DFT results

LiBiO3 (R-3)
functional: the study of doping limits (r²SCAN, against HSE06's band edges)
p-type doping limit relative to the valence band maximum: 2.09 eV
n-type doping limit (E$_{CBM}$ − E$_F$): -0.73 eV

CaSn$_3$O$_7$ (P-1)
functional: the study of doping limits (r²SCAN, against HSE06's band edges)
p-type doping limit relative to the valence band maximum: 1.68 eV
n-type doping limit (E$_{CBM}$ − E$_F$): -1.02 eV

Ba$_3$Ca$_4$H$_{12}$BrCl (P-6)
functional: the study of doping limits (r²SCAN, against HSE06's band edges)
p-type doping limit relative to the valence band maximum: 2.99 eV
n-type doping limit (E$_{CBM}$ − E$_F$): 0.46 eV

InGa$_4$As$_5$ (P2$_1$)
functional: the study of doping limits (r²SCAN+rVV10, against HSE06's band edges)
p-type doping limit relative to the valence band maximum: -0.87 eV
n-type doping limit (E$_{CBM}$ − E$_F$): -0.34 eV

TaBO4 (I41/amd)
functional: the study of doping limits (r²SCAN, against HSE06's band edges)
p-type doping limit relative to the valence band maximum: 0.93 eV
n-type doping limit (E$_{CBM}$ − E$_F$): -0.03 eV

CsSmMgSe$_3$ (Cmcm)
functional: the study of doping limits (r²SCAN, against HSE06's band edges)
p-type doping limit relative to the valence band maximum: 0.32 eV
n-type doping limit (E$_{CBM}$ − E$_F$): 0.06 eV

B4As3P (Pmn21)
functional: the study of doping limits (r²SCAN, against HSE06's band edges)
p-type doping limit relative to the valence band maximum: -1.21 eV
n-type doping limit (E$_{CBM}$ − E$_F$): -0.13 eV

Rh$_2$Th$_2$O$_7$ (Fd-3m)
functional: the study of doping limits (r²SCAN, against HSE06's band edges)
p-type doping limit relative to the valence band maximum: -0.15 eV
n-type doping limit (E$_{CBM}$ − E$_F$): 1.93 eV

CdIn$_3$GeN$_5$ (P222$_1$)
functional: the study of doping limits (r²SCAN, against HSE06's band edges)
p-type doping limit relative to the valence band maximum: 2.02 eV
n-type doping limit (E$_{CBM}$ − E$_F$): -1.96 eV

Na2MgHfTe4 (P2/m)
functional: the study of doping limits (r²SCAN, against HSE06's band edges)
p-type doping limit relative to the valence band maximum: 0.23 eV
n-type doping limit (E$_{CBM}$ − E$_F$): -0.37 eV

Al$_{35}$P$_{36}$H$_3$ (P3m1)
functional: the study of doping limits (r²SCAN, against HSE06's band edges)
p-type doping limit relative to the valence band maximum: 1.40 eV
n-type doping limit (E$_{CBM}$ − E$_F$): 0.76 eV
lesser of the p-type doping limit above E$_V$ and the n-type doping limit below E$_C$: 0.76 eV

SrBe$_2$As$_2$ (P-3m1)
functional: the study of doping limits (r²SCAN, against HSE06's band edges)
p-type doping limit relative to the valence band maximum: -0.93 eV
n-type doping limit (E$_{CBM}$ − E$_F$): 0.16 eV

Li$_6$ZnSi$_3$Te$_2$Se$_8$ (C2)
functional: the study of doping limits (r²SCAN+rVV10, against HSE06's band edges)
p-type doping limit relative to the valence band maximum: 1.01 eV
n-type doping limit (E$_{CBM}$ − E$_F$): 1.47 eV
lesser of the p-type doping limit above E$_V$ and the n-type doping limit below E$_C$: 1.01 eV

CuP$_{15}$ (P-1)
functional: the study of doping limits (r²SCAN+rVV10, against HSE06's band edges)
p-type doping limit relative to the valence band maximum: 0.69 eV
n-type doping limit (E$_{CBM}$ − E$_F$): 0.49 eV
lesser of the p-type doping limit above E$_V$ and the n-type doping limit below E$_C$: 0.49 eV

Zn$_6$PdO$_8$ (Fm-3m)
functional: the study of doping limits (r²SCAN, against HSE06's band edges)
p-type doping limit relative to the valence band maximum: 1.00 eV
n-type doping limit (E$_{CBM}$ − E$_F$): 1.19 eV
lesser of the p-type doping limit above E$_V$ and the n-type doping limit below E$_C$: 1.00 eV

TiO$_2$ (Cmcm)
functional: the study of doping limits (r²SCAN, against HSE06's band edges)
p-type doping limit relative to the valence band maximum: 1.54 eV
n-type doping limit (E$_{CBM}$ − E$_F$): -0.51 eV